CSi7 (#38) by PET-OMat-S (machine-learned potential) -> softest optical mode frequency at q = 0 (negative if unstable) 85.84 1/cm
Fe3Ru3La2Si4 (#10) by MACE-MPA-0 (machine-learned potential) -> softest optical mode frequency at q = 0 (negative if unstable) -91.41 1/cm
Zn2HgCdS4 (#156), +1.2% isotropic strain within the (0001) plane by GGA-PBEsol -> softest optical mode frequency at q = 0 (negative if unstable) 28.32 1/cm
Sn2LaKO6 (#123) by r²SCAN -> softest optical mode frequency at q = 0 (negative if unstable) 58.47 1/cm